DFT results

crystal, system, functional, remark, log10 of the rate constant of the forward reaction in s⁻¹ at 200 °C, log10 of the rate constant of the forward reaction in s⁻¹ at 300 °C, log10 of the rate constant of the forward reaction in s⁻¹ at 400 °C, decadic logarithm of the reactive sticking coefficient at 300 °C in the absence of blocking by the layer
the reaction Ir(acac)(CO)2* → Ir(CO)2* + acac* on Ir(111) precovered with 5.6 NH per nm², "1.61 nm² cell, acac: acetylacetonate", harmonic transition-state theory on optB88-vdW//rev-vdW-DF2, "the same calculation in rev-vdW-DF2 missed its lab check on clean surfaces' barriers; the layer has a lower arrangement that the search missed; the barrier may be far too high, as the path may not begin at the reactant's lowest pose; the layer rearranges into a higher form than its reference, and a lower one may exist; the search may have missed a lower arrangement of the layer; DFT didn't follow the whole path; may be too fast, as any rise to the separated fragments isn't counted", -6.8, -3.2, -0.7, -1.5
"loss of one H atom from adsorbed CH₃CH(CH₃)OH to the Mo(110) surface, leaving CH₃C(CH₃)OH* and H*, at a chlorine precoverage of 8.0 atoms per nm²", 1.12 nm² surface supercell, harmonic transition-state theory on optB88-vdW//rev-vdW-DF2, "the same calculation in rev-vdW-DF2 missed its lab check on clean surfaces' barriers; the layer rearranges into a higher form than its reference, and a lower one may exist; the barrier may be too low, as DFT didn't follow the whole path; may be too fast, as any rise to the separated fragments isn't counted", -1.2, 1.4, 3.2, -11.5